free-standing rutile (P42/mnm) TiO2(110) slab with 6 cation layers, 2×1, no adsorbates, 1 La_Ti + 1 F_O / 38 Å², dopants mid-film by r2SCAN+rVV10 (remark: not checked against measurements; the k-mesh can miss a band edge) → ionisation energy on the higher-vacuum-level side 7.75 eV, ionisation potential referenced to the lower of the two faces' vacuum levels 6.21 eV, χ (face with higher E_vac) 6.51 eV, lower-vacuum-level-side electron affinity 4.96 eV, theoretical Eg (counting any surface states) 1.2 eV
bare (111)-oriented gold surface, ordered monolayer of the phosphonic acid C18H39O3P (R-PO(OH)2 → RPO3* + H2, R = octadecyl), 3.43 molecules/nm², 1 per cell by r2SCAN+rVV10 on rev-vdW-DF2 geometries (remark: this kind of calculation missed its lab check; such changes were mostly too negative; without the herringbone reconstruction) → work function change upon coating 0.15 eV
c-C5H5(a) → c-[CCHCHCHCH](a) + H(a) on Mo5Si3(110) (Si-terminated) by optB88-vdW//rev-vdW-DF2 (remark: not checked against measurements) → reaction energy at infinite separation of the adsorbed species -0.31 eV
AlN (space group P63mc), ordered alloy with Y on 1 of 4 Al sites, wurtzite structure, neutral Al3YN4 cell of symmetry P3m1, Y fills whole (0001) planes by r2SCAN meta-GGA (remark: a plane has slipped, so the cell is no longer wurtzite) → average lattice constant a (per host unit cell) 3.208 Å, mean c lattice constant per host cell 5.265 Å
wurtzite ZnO with Al on 4.17% of the cation sites and compensating vacancies on 2.08% of the cation sites, stress-free, one quasi-random Zn45Al2O48 cell by r2SCAN+rVV10 → mass density 5.607 g/cm^3, effective polar phonon frequency (⊥ c) 401 cm⁻¹, ω_eff,∥ of the polar phonons (∥ c) 383 cm⁻¹
MoP (space group P-6m2), free-standing 1.13 nm thick (11-20) film, 7 atomic layers, with 5.6 Cl atoms/nm² adsorbed in an ordered layer on the top face, 300 K, current along [1-100] by r2SCAN meta-GGA (remark: not checked against measurements; magnetic here, unlike the bulk, perhaps spuriously; functionals differ widely on its moments; the adsorbed atoms are so close that they probably repel and overlap) → ballistic conductance per unit width G/W 4.10 G₀/nm, ballistic conductance normalised to cross-sectional area 0.280 ×10¹⁵ S/m², area-normalized ballistic conductance relative to bulk 0.472, conductivity relative to bulk at the same constant relaxation time 0.207, ratio of majority-spin to total ballistic conductance 56 %, ballistic conductance normalized to the clean-film value in the same crystallographic direction 0.941
fluorinated monoclinic HfO2(-111), with 18.3 F per nm², ligand transfer F* + PCl3 → Cl* + PFCl2, which hands Cl to a top Hf atom (originally bonded to 5 F and 3 O), 1.31 nm² cell by HSE06-D3(BJ)//r2SCAN+rVV10 (remark: r2SCAN+rVV10 missed its lab check on barriers; a lower path may exist; other bonds change too; the product has a lower form; the starting site has a lower form; the surface is metastable, as it has a lower form) → max_(i<j) (Ej − Ei) along the reaction path, including desorption 1.68 eV
N2O* → NO* + N* on Ir(111) precovered with 7.8 Cl/nm², supercell area of 1.03 nm² by optB88-vdW//rev-vdW-DF2 (remark: the same calculation in rev-vdW-DF2 missed its lab check on clean surfaces' barriers; the layer rearranges into a higher form than its reference, and a lower one may exist; the search may have missed a lower arrangement of the layer; an earlier saddle may be higher) → activation energy of the reverse reaction from the separately adsorbed products 1.28 eV
α-quartz SiO2(0001) with 9.7 geminal silanols per nm², after 6.3 exchanges per nm² of OH for Cl, one impact of a neutral 25 eV Ar atom, incident along the normal, aimed at a point 0.1 Å from the highest Si atom, on a line that passes 1.97 Å from Cl 2.7 Å above the top and 1.32 Å from H 1.7 Å above the top, slab at 0 K, at the moment of the greatest force on the projectile by r2SCAN molecular dynamics (remark: the total energy wasn't well conserved; one trajectory, not a mean) → projectile kinetic energy Ek 6.22 eV
amorphous InGaZnO4 surface with OH at an areal density of 6.9 nm⁻², O atom (in C2H6GaO; bonded to H and Ga, and to Ga of the surface; donating an H bond to O) of the adsorbed product of the step O-GaEt2* + H2O → O-GaEt(OH)* + C2H6 (earlier: GaEt3 binds at O-H and loses Et as C2H6), coverage = 0.86/nm2 by HSE06 ΔSCF on r2SCAN+rVV10 geometries (remark: its lab check passed, but had no case like this; one small patch, and a learned potential made the glass; the surface is metastable, as it has a lower form; the product may have lower forms) → O 1s binding energy (referenced to the vacuum level of the adsorbate-free surface, calibrated to one measured line) 536.30 eV, O 1s core-level shift with respect to the substrate line 1.77 eV
carbon (space group Fd-3m), Be_C, defect charge +1, spin moment 3 μB, concentration 1·10²⁰ cm⁻³, neglecting scattering by free electrons and holes by PBEsol (partly with r2SCAN force constants) + T-matrix and Boltzmann transport (remark: the same calculation in r2SCAN missed its lab check on dopants that give free carriers; leaves out scattering by the defect's spin or reorientation; from a small supercell, whose images affect the defect strongly) → ⟨τph-def⁻¹⟩ at 4 THz 0.30 ns⁻¹, ⟨τph-def⁻¹⟩ at 6 THz 1.5 ns⁻¹, ⟨τph-def⁻¹⟩ at 8 THz 5.1 ns⁻¹, ⟨τph-def⁻¹⟩ at 12 THz 33 ns⁻¹, ⟨τph-def⁻¹⟩ at 16 THz 160 ns⁻¹, ⟨τph-def⁻¹⟩ at 24 THz 96 ns⁻¹
cubic yttrium sesquioxide (space group Ia-3), (Al_Y + Va_O) complex, defect charge 0, C1 point symmetry by HSE06 at r2SCAN's lattice → interatomic distance d_Al–O from the defect Al, averaged over 3 adjacent O atoms 1.863 Å